Computed values

Crystal; Space group; Case; Theory; Remark; Result
gaseous bis(benzene)molybdenum (Mo(C6H6)2); -; Mo atom (bonded to 12 C), free molecule; r²SCAN ΔSCF on r²SCAN+rVV10 geometries; "its lab check passed, but lacked some of these elements; its calibration, in a metal, may not carry over; less sure for a transition metal in a compound"; Mo 3d5/2 core-electron binding energy (CEBE) relative to vacuum after calibration to a single measured line 232.42 eV
hydroxylated monoclinic ZrO2(001) surface with a bridging OH density of 7.5 nm⁻²; -; reaction O-H* + Zr(NMe2)4 → O-Zr(NMe2)3* + HNMe2 (first ligand exchange), periodic surface cell, 1.07 nm²; r²SCAN+rVV10; "not checked against measurements; other bonds change too"; "ΔE_rxn from the separated reactants to the separated products -2.84 eV; pre-desorption reaction energy, from separated reactants to adsorbed products -2.88 eV"
gas-phase dissociation TeH(tBu) → Te(tBu) + H; -; -; B2GP-PLYP-D3(BJ)//ωB97X-D3(BJ); not checked against measurements; energy required to break the bond at T = 0 K 2.64 eV
elementary step SiClF3* → SiClF2* + F* on the Ru/Si-terminated (110) surface of RuSi in the CsCl structure type; -; -; harmonic transition-state theory on rev-vdW-DF2; "this method missed its lab check on barriers; the saddle is mainly another motion than the bond's breaking"; "log10 of the forward rate constant in s⁻¹ at 200 °C 3.1; log10 of the forward rate constant in s⁻¹ at 300 °C 4.6; log10 of the forward rate constant in s⁻¹ at 400 °C 5.7; 300 °C reverse rate constant per site at unit coverages, log10(k/s⁻¹) 0.0; log10 of the probability of reaction per surface impingement from the gas at 300 °C -9.1"
glassy Ga2O3; -; "Ga atom (bonded to 5 O; 3.92 Å from the defect) at an O vacancy holding one H (charge +1; as H on metal; the missing O was bonded to 3 Ga; nearest metals Ga at 1.9 Å, Ga at 2.2 Å, Ga at 2.3 Å, Ga at 3.3 Å and Ga at 3.7 Å)"; DFT (r2SCAN); "not checked against measurements; a learned potential made the glass; without the cell's charged background, about 0.2 eV higher per unit of positive charge; with the core hole its sign may differ"; "initial-state contribution to the Ga 1s binding energy shift from the average over Ga atoms in the defect-free film -0.06 eV; initial-state contribution to the Ga 1s binding energy shift, referenced to the same atom with no defect present -0.16 eV"
initially bare Si0.5Ge0.5(100), with buckled dimers (p(2×2)), after adsorbing 3.3 HF per nm²; -; reaction HF(g) → HF(surface, split or whole), 1.23 nm^2 surface supercell; r²SCAN+rVV10; "this method missed its lab check on metals; one random arrangement of the alloy"; "mean energy of reaction for building up this coverage from zero -2.74 eV; interval-averaged reaction energy (coverage from 1.6/nm² to the current coverage) -2.78 eV"
isolated Si⁰–Nb⁰ atom pair; -; classical trajectories on the repulsive branch of the lowest potential curve found, at the stated c.m. energy; scalar-relativistic MP2; not checked against measurements; "σm at 100 eV 3.78 Å²; σm at 300 eV 2.26 Å²; σm at 1000 eV 1.09 Å²; σm at 3000 eV 0.519 Å²"
SrCl⁺ → Sr⁺ + Cl in the gas phase; -; -; ωB97M-V//ωB97X-D3(BJ); not checked against measurements; dissociation energy at 0 K 4.42 eV
MgO; Fm-3m, #225; Al atom occupying a Mg lattice site (Al_{Mg}), [defect] = 1×10²⁰ cm⁻³, q = +1, ignoring scattering from mobile carriers; r²SCAN + T-matrix and Boltzmann transport; this method missed its lab check on dopants that give free carriers; lattice thermal conductivity at room temperature with defect scattering from the mass difference only 53.6 W/(m·K)
amorphous InGaZnO4 (cooled at 3 K/ps); -; "O atom (bonded to 3 Ga; 2.90 Å from the defect) at an O vacancy holding one H (charge +1; as H on metal; the missing O was bonded to 1 In, 1 Ga and 2 Zn; nearest metals Zn at 1.8 Å, In at 2.2 Å, Zn at 2.3 Å, Zn at 3.0 Å and Ga at 3.1 Å)"; DFT (r2SCAN); "not checked against measurements; a learned potential made the glass; without the cell's charged background, about 0.2 eV higher per unit of positive charge; with the core hole its sign may differ"; "initial-state contribution to the O 1s binding energy shift from the average over O atoms in the defect-free film -0.19 eV; initial-state contribution to the O 1s binding energy shift, referenced to the same atom with no defect present 0.00 eV"
the reaction CH3CH* → CH3C* + H* on Ir(211); -; -; RPBE//rev-vdW-DF2; not checked against measurements; ΔE_rxn (species adsorbed separately) -0.44 eV
H/Pt(111) with 11.2 H atoms nm⁻² adsorbed on the originally clean surface; -; removal of one surface atom as PtH(g), 0.80 nm^2 surface supercell; RPBE//r²SCAN+rVV10; "not checked against measurements; an upper bound"; ΔE_removal at the most favorable site found, with any ligands drawn from the surface 4.03 eV
hcp Ru; P63/mmc; r2SCAN structure; r²SCAN+SOC + Boltzmann transport with a constant mean free path; the same calculation in r2SCAN missed its lab check; "ordinary Hall effect (OHE) coefficient in a weak a-axis magnetic field at 295 K (negative for electrons) 0.350 ×10⁻¹⁰ m³/C; ordinary part of the weak-field Hall coefficient at 295 K for H//c (RH < 0 if electron-like) 0.056 ×10⁻¹⁰ m³/C; low-field ordinary Hall constant at 295 K, averaged over field directions (positive if hole-like) 0.252 ×10⁻¹⁰ m³/C"
gas-phase dissociation HfF4(PMe3) → HfF3(PMe3) + F; -; -; PBE0-D3(BJ)//ωB97X-D3(BJ); not checked against measurements; energy required to break the bond at T = 0 K 6.78 eV
gas-phase dissociative electron attachment e⁻ + GaMe(dmae) → GaMe + dmae⁻; -; dmae: 2-dimethylaminoethoxo; B2GP-PLYP-D3(BJ)//ωB97X-D3(BJ); not checked against measurements; thermochemical onset at 0 K 1.21 eV
gas-phase abstraction Pt(CH3)2(cod) + H → Pt(CH2)(CH3)(cod) + H2; -; cod: 1,5-cyclooctadiene; r²SCAN-D4//ωB97X-D3(BJ); the same calculation in ωB97M-V missed its lab check on activation energies; doublet TS enthalpy relative to isolated reactants (T = 298 K) -7.2 kJ/mol
dissociative electron ionisation of an isolated CHFClBr molecule into CHFBr⁺, atomic chlorine and 2 outgoing electrons; -; -; PBE0-D3(BJ)//ωB97X-D3(BJ); -; thermochemical onset at 0 K 11.76 eV
fluorine-terminated m-HfO2(-111) with a F surface density of 18.3 nm⁻²; -; reaction Hf(OCH3)* + F* + CH3OH(g) → Hf(OCH3)2* + HF(g) at a top Hf atom (originally bonded to already come out onto the surface, 6.3 Å from its site, and has 6 F), 1.31 nm² supercell with the surface rebuilt; r²SCAN+rVV10; "not checked against measurements; includes a rearrangement of the surface; the surface has many rebuilt forms, and lower ones may exist; the surface is metastable, as it has a lower form"; reaction energy ΔE for taking up the ligand 0.17 eV
freestanding (010)-oriented HfO2 thin film 2 cation layers thick, cut from the ferroelectric orthorhombic Pca2_1 phase; -; polar c axis, bare surfaces; r²SCAN on r²SCAN+rVV10 geometries; not checked against measurements; "γ_surf (mean of both faces) 1.96 J/m^2; energy difference E − Em (m: bulk monoclinic P21/c phase) 1667.8 meV per cation; energy of the uncleaved crystal above the bulk monoclinic phase (space group P21/c) 61.7 meV per cation; magnitude of the vacuum potential step across the slab 0.01 eV"
clean tungsten (110) surface; -; "pentakis(dimethylamido)tantalum adsorbed on a full inhibitor layer of aniline (bound by aniline → C6H6N* + ½ H2; 2.0 per nm²), simulation cell cross-section 1.48 nm²"; transition-state theory on r²SCAN+rVV10; "not checked against measurements; with estimated vibrations"; "Arrhenius Ea for molecular desorption at 250 °C 1.03 eV; log10 of the desorption prefactor of the molecularly adsorbed species in s⁻¹ at 250 °C 19.6; log10 of the rate coefficient for molecular desorption in s⁻¹ at 150 °C 7.3; log10 of the rate coefficient for molecular desorption in s⁻¹ at 250 °C 9.7; log10 of the rate coefficient for molecular desorption in s⁻¹ at 350 °C 11.3"
single copper adatom on Mo(110) whose surface layer is a quarter W; -; -; transition-state theory on r²SCAN+rVV10; "not checked against measurements; the added element's arrangement is assumed"; "surface-diffusion hop rate per path, lowest-barrier direction, 25 °C 1.5e+06 s⁻¹; surface-diffusion hop rate per path, lowest-barrier direction, 100 °C 2.3e+07 s⁻¹; surface-diffusion hop rate per path, lowest-barrier direction, 250 °C 5.3e+08 s⁻¹; surface-diffusion hop rate per path, lowest-barrier direction, 400 °C 3e+09 s⁻¹"
gas-phase dissociative ionization e⁻ + SiF2(OMe) → SiF2 + OCH3⁺ (rearranged) + 2 e⁻; -; -; r²SCAN-D4//ωB97X-D3(BJ); not checked against measurements; thermochemical onset at 0 K 10.41 eV
amorphous Si3N4 bearing 4.3 NH2 groups and 4.3 NH groups per square nanometer; -; "surface N atom (bonded to H and 2 Si, and to Hf of the adsorbate; donating an H bond to N; 2.1 Å below the adsorbate-free surface's top heavy atom) beside the adsorbed product of the step N-H* + Hf(NMe2)4 → N-Hf(NMe2)3* + HNMe2, adsorbate coverage of 0.86 per nm²"; r²SCAN ΔSCF on r²SCAN+rVV10 geometries; "its lab check passed, but had no case like this; one small patch, and a learned potential made the glass; the surface is metastable, as it has a lower form; the product may have lower forms"; "binding energy Eb of the nitrogen 1s level with respect to the vacuum level of the surface without adsorbates (calibrated to one measured line) 402.16 eV; ΔEB(N 1s) relative to the substrate line 1.14 eV; N 1s initial-state shift vs. the substrate line 1.18 eV; N 1s core-level shift from the substrate line (final-state part only) -0.04 eV"
reaction Ni(dmap)2(g) → Ni(s) + 2 CH3N(CH3)CH2C(CH3)O(g) + H2(g); -; dmap: 1-dimethylamino-2-propoxide; RPBE//rev-vdW-DF2; this method missed its lab check, putting depositions too far uphill; "ΔE_rxn (electronic) 0.17 eV; Gibbs free energy of reaction at 200 °C and 1 bar partial pressure of each gas -2.07 eV; Gibbs free energy of reaction at 300 °C and 1 bar partial pressure of each gas -2.47 eV; Gibbs free energy of reaction at 400 °C and 1 bar partial pressure of each gas -2.86 eV"
F_O defect in a-In-Zn-O (In/Zn = 1/3); -; O site originally coordinated by three Zn at 1.93, 2.02 and 2.03 Å and one In at 2.11 Å; DD-PBE0; "a learned potential made the glass; not checked against measurements; one site in one model"; (+/−) defect level below the bottom of the conduction band -0.48 eV
amorphous In-Ga-Zn-O (In:Ga:Zn = 1:3:2); -; "O atom (neighbours Ga at 1.84 Å (which has 4 O), In at 2.03 Å (5 O), Zn at 2.13 Å (5 O); 2.58 Å from the defect) at interstitial H (charge -1; as H on metal; nearest metals Zn at 1.7 Å, In at 1.8 Å, Ga at 2.8 Å, In at 3.2 Å and Zn at 3.2 Å)"; r²SCAN ΔSCF; "not checked against measurements; a learned potential made the glass; the structure isn't a minimum in HSE06; usually not the lowest form at this charge; without the cell's charged background, about 0.2 eV higher per unit of positive charge"; O 1s core-level binding energy shift relative to the O average in the defect-free film -0.31 eV
MoOCl4 adsorbed on the (110) facet of Mo5Si3 with Si as the terminating layer; -; -; r²SCAN+rVV10//rev-vdW-DF2; the same calculation in rev-vdW-DF2 missed its lab check on binding energies; "G_ads (harmonic), 10 Pa, 200 °C -2.36 eV; G_ads (harmonic), 10 Pa, 300 °C -2.07 eV; G_ads (harmonic), 10 Pa, 400 °C -1.77 eV"
aluminum-doped ZrO2 in the polar Pca2_1 phase, Al on 6.25% of cation sites with compensating V_O on 1.56% of O sites; -; 0% biaxial strain relative to the polar phase's (001) plane, lowest-energy orientation for this phase, one Zr30Al2O63 SQS cell; r²SCAN+rVV10; not checked against measurements; relative energy (polar Pca2_1 film = 0) 0.0 meV per formula unit
an isolated pair of neutral Ta and Au atoms; -; lowest electronic state found, positive if the Au end is positive; scalar-relativistic r²SCAN; -; "dipole moment function μ(R) at R = 1.6 Å -2.43 D; dipole moment function μ(R) at R = 1.8 Å -1.57 D; dipole moment function μ(R) at R = 2 Å -1.06 D; dipole moment function μ(R) at R = 2.2 Å -1.15 D"
the gas-phase reaction SnCl4(SMe2) → SnCl4 + Me2S; -; -; r²SCAN-D4//PBE0-D3(BJ); not checked against measurements; ΔH_diss(298 K) of the bond 53.2 kJ/mol
polar orthorhombic (Pca21) Hf0.5Zr0.5O2 with Al on 6.25% of the cation sites and compensating vacancies on 1.56% of the O sites; -; (001) film at -2% biaxial strain, one quasi-random Hf15Zr15Al2O63 cell; r²SCAN+rVV10; not checked against measurements; "average clamped static dielectric constant 23.3; film k value (static, out-of-plane, fixed strain) 27.7; mean high-frequency relative permittivity 4.81; clamped static relative permittivity along a (long axis) 19.4; εb at fixed strain (static) 22.7; clamped static relative permittivity along the polar axis c 27.7"
reaction (Cp)* → CHCHCHCHCH* on Rh(111) precovered with 3.0 I per nm²; -; cell cross-section 1.01 nm^2; optB88-vdW//rev-vdW-DF2; the same calculation in rev-vdW-DF2 missed its lab check on clean surfaces' barriers; "Ea from the adsorbed reactant 1.32 eV; reverse activation barrier from the adsorbed product 0.74 eV; transition-state destabilization relative to the clean surface, both energies referenced to the gas (positive = less stable) 0.23 eV"